Computed values

Crystal	Symmetry	Method	Result	experiment
Ti2WC2Si	#156	DFT-r2SCAN	density 7.685 g/cm³; mean distance to the nearest neighbour 2.203 Å; lattice constant a 3.060 Å; lattice constant c 17.68 Å; mean distance from the W site to its first shell of neighbours 2.177 Å	-
SrPdCu2	#166	DFT-r2SCAN	density 6.484 g/cm³; mean distance to the nearest neighbour 2.614 Å; lattice constant a 4.309 Å; lattice constant c 15.34 Å; mean distance from the Pd site to its 6 nearest neighbours 2.514 Å	-
Cs2Mg2Si2O7	#162	DFT-r2SCAN	density 4.770 g/cm³; mean distance to the nearest neighbour 1.941 Å; lattice constant a 5.348 Å; lattice constant c 6.783 Å; mean distance from the Cs site to its 20 nearest neighbours 3.212 Å	-
Cu2MgSnS2Se2	#5	DFT-r2SCAN	density 4.592 g/cm³; mean distance to the nearest neighbour 2.370 Å; lattice constant a 12.45 Å; lattice constant b 5.651 Å; lattice constant c 5.667 Å; β of the conventional cell 116.8 °	-
AgNi2Au2Sn	#44	DFT-r2SCAN	density 12.36 g/cm³; mean distance to the nearest neighbour 2.616 Å; lattice constant a 5.116 Å; lattice constant b 5.583 Å; lattice constant c 6.944 Å; mean distance from Ni to its 6 nearest neighbours 2.565 Å	-
Al2Te5	#87	DFT-r2SCAN	density 4.941 g/cm³; mean distance to the nearest neighbour 2.705 Å; lattice constant a 8.203 Å; lattice constant c 6.912 Å; mean distance from Al to its 4 nearest neighbours 2.648 Å	-
Ca4Ni3PtGa2	#8	DFT-r2SCAN	density 5.639 g/cm³; mean distance to the nearest neighbour 2.648 Å; lattice constant a 6.787 Å; lattice constant b 8.907 Å; lattice constant c 6.793 Å; β of the conventional cell 105.8 °	-
ScSb3Se3Te3	#6	r2SCAN+rVV10	density 5.791 g/cm³; mean distance to the nearest neighbour 2.797 Å; lattice constant a 7.195 Å; lattice constant b 4.095 Å; lattice constant c 10.29 Å; β of the conventional cell 103.1 °	-
AuSn2	I4/mcm	DFT-PBEsol	density 10.36 g/cm³; mean distance to the nearest neighbour 2.952 Å; lattice constant a 6.960 Å; lattice constant c 5.748 Å; mean distance from the Au site to its 10 nearest neighbours 2.968 Å	AuSn2 (ε, orthorhombic, Pbca): density = 10.07 g/cm³
Ti2GaN	R3m	DFT-r2SCAN	density 5.771 g/cm³; mean distance to the nearest neighbour 2.249 Å; lattice constant a 2.985 Å; lattice constant c 20.08 Å; mean distance from the Ga site to its 12 nearest neighbours 2.884 Å	Ti2GaN (P63/mmc): density = 5.75 g/cm³ (theoretical density from lattice parameters)
Ti3Si5	#189	DFT-r2SCAN	density 4.142 g/cm³; mean distance to the nearest neighbour 2.455 Å; lattice constant a 6.180 Å; lattice constant c 3.442 Å; mean distance from the Ti site to its 10 nearest neighbours 2.687 Å	-
Sr3HfTi2Pt6	#65	DFT-r2SCAN	density 11.63 g/cm³; mean distance to the nearest neighbour 2.830 Å; lattice constant a 4.673 Å; lattice constant b 14.02 Å; lattice constant c 7.447 Å; mean distance from Hf to its 8 nearest neighbours 2.765 Å	-